Calculated properties

SnF4(001), reaction Sn(N2H4)2* + 4 F* → Sn vacancy + SnF4(N2H4)2(g) at a top Sn atom (originally bonded to 6 F), 1.65 nm² cell; r²SCAN+rVV10 (remark: not checked against measurements); energy cost of releasing the etch product from the surface into the gas phase 4.77 eV
fluorinated α-Al2O3(0001), with 10.2 F per nm², reaction Al(DME)* + 3 F* → Al vacancy + AlF3(DME)(g) (DME = 1,2-dimethoxyethane) at a top Al atom (originally bonded to 3 F and 3 O), in a rebuilt form of the surface, 1.37 nm² cell; ωB97M-V//r²SCAN+rVV10 (remark: not checked against measurements; a state may be metastable; the surface has many rebuilt forms, and lower ones may exist); energy cost of releasing the etch product from the surface into the gas phase 5.49 eV